c-Si, Rh interstitial defect, net spin 2 μB at charge +1 and 1 μB at charge 0 by r²SCAN → ΔQ (+1/0) 1.07 amu^½ Å, peak atomic displacement for the +1/0 charge-state pair 0.08 Å